Simulation summary

Crystal, Symmetry, System, Functional, Remark, Surface energy [J/m²]
monoclinic CaTl₂I₄, "C2/m, No. 12", "(100) surface plane, 6.5 Å thick", r2SCAN, doubtful: it includes the strain energy of another functional's geometry, 0.08
layered perovskite K₂ZnF₄, -, "(001) surface plane, 13.0 Å thick", PBEsol, -, 0.20
tetragonal Cs₂TlVSe₄, "I4̄2m, No. 121", "(100) surface plane, 8.4 Å thick", r2SCAN, -, 0.17
In2Al3As5, Cm, "(010) surface, 8.3 Å film", r2SCAN+rVV10, -, 0.83
AgCuTl2Cl6, I4/mmm, "(100) surface, 10.3 Å film", PBEsol, -, 0.23
Ba3LaO4, C2/m, "(010) surface, 7.5 Å film", PBEsol, -, 0.76
monoclinic La₂CoAg, "P2₁/m, No. 11", "(010) surface plane, 6.7 Å thick", HSE06, doubtful: it includes the strain energy of another functional's geometry, 0.58
orthorhombic HfNiGe₂, "Pmn2₁, No. 31", "(100) surface plane, 7.8 Å thick", LDA, doubtful: it includes the strain energy of another functional's geometry, 1.69